Computed values

| crystal | symmetry | case | method | remark | top optical phonon [cm⁻¹] |
|---|---|---|---|---|---|
| Ag-Ga compound Ag<sub>3</sub>Ga | Pm-3m | (111) biaxial strain, ε = +1.6% | GGA-PBEsol | without LO-TO splitting | 169 |